First-principles data

Within transition-state theory on rev-vdW-DF2//r²SCAN+rVV10, the reaction O-H* + Ru(PhEt)(Et-chd) → O-Ru(PhEt)(Et-chd·H)* (Ru(PhEt)(Et-chd) = (1-ethyl-1,4-cyclohexadiene)(ethylbenzene)ruthenium) at a full inhibitor layer of trimethoxy(propyl)silane (bound by Si(nPr)(OMe)3 + H* → SiC5H13O2* + CH4O; 2.8 per nm²) on amorphous SiO₂ with 4.1 OH/nm² (A = 1.45 nm², P = 10 Pa) (remark: not checked against measurements; a structure isn't fully relaxed; from a constrained structure, not a true saddle; one patch of a glass that a learned potential made; the slab has a lower form; with estimated vibrations) is found to have a common logarithm of the forward reaction rate coefficient (per second, from the adsorbed state) at 250 °C of -49.9. The reaction N-H* + Hf(NMe2)4 → N-Hf(NMe2)3* + HNMe2 (Hf(NMe2)4 = tetrakis(dimethylamido)hafnium) on aminated (001) facet of monoclinic HfO₂ with bridge sites occupied by NH₂ at 3.8 groups/nm² and OH at 3.8 groups/nm² (A = 1.06 nm², P = 10 Pa) was studied in transition-state theory on HSE06-D3(BJ)//r²SCAN+rVV10 (remark: r2SCAN+rVV10 missed its lab check on sticking probabilities; crowded by its periodic images; the slab has a lower form; with estimated vibrations), where its common logarithm of the forward reaction rate coefficient (per second, from the adsorbed state) at 250 °C equals 8.8. The reaction MoCl5 → MoCl4* + Cl* at a full inhibitor layer of butanethiol (bound by BuSH → C4H9S* + ½ H2; 5.9 per nm²), less one molecule per cell, on clean Cu(100) (A = 1.01 nm², P = 10 Pa) was studied in transition-state theory on rev-vdW-DF2//r²SCAN+rVV10 (remark: not checked against measurements; an inhibitor lifts off the surface, over an unknown barrier; from a constrained structure, not a true saddle; includes a rearrangement of the surface; the adsorbed precursor is ionized, so this holds only at about one per cell; the inhibitors move aside, over an unknown barrier; the reference layer relaxed to a lower form; the top may be a constrained point on the way into the layer; with estimated vibrations), where its common logarithm of the forward reaction rate coefficient (per second, from the adsorbed state) at 400 °C equals -0.5. Within transition-state theory on rev-vdW-DF2//r²SCAN+rVV10, the reaction [C4H8S]H* + RuO4 → [C4H8S]ORuO2(OH)* at a full inhibitor layer of butanethiol (bound by BuSH → C4H9S* + ½ H2; 5.7 per nm²) on bare Ru(0001) (1.57 nm² cell, gas at 10 Pa) (remark: not checked against measurements; each molecule is taken to wait as the bound ion; the adsorbed precursor is ionized, so this holds only at about one per cell; with estimated vibrations) is found to have a common logarithm of the forward reaction rate coefficient (per second, from the adsorbed state) at 250 °C of -1.0. The reaction [C8H17S]* + HfCl4 → Cl* + [C8H17S]HfCl3 at a full inhibitor layer of 1-octanethiol (bound by OctSH → C8H17S* + ½ H2; 6.1 per nm²) on bare W(110) (1.48 nm² cell, gas at 10 Pa) was studied in transition-state theory on optB88-vdW//r²SCAN+rVV10 (remark: not checked against measurements; from a constrained structure, not a true saddle; the top may be a constrained point on the way into the layer; with estimated vibrations), where its common logarithm of the forward reaction rate coefficient (per second, from the adsorbed state) at 250 °C equals -42.3. The reaction Ru(cymene)(chd) → Ru(cymene)* + chd* (Ru(cymene)(chd) = (1,3-cyclohexadiene)(p-cymene)ruthenium) at a full inhibitor layer of aniline (bound by aniline → C6H6N* + ½ H2; 4.5 per nm²) on bare (100) face of TiN (A = 1.78 nm², P = 10 Pa) was studied in transition-state theory on optB88-vdW//r²SCAN+rVV10 (remark: not checked against measurements; a surface atom is drawn up, over an unknown barrier; from a constrained structure, not a true saddle; with estimated vibrations), where its common logarithm of the forward reaction rate coefficient (per second, from the adsorbed state) at 250 °C equals -45.0.